## CoCu$_3$O$_6$ (Cmmm, no. 65)
r2SCAN+U results
resistivity times mean free path along worst axis: 53.1 ×10⁻¹⁶ Ω m²
spin polarisation of current: 9 %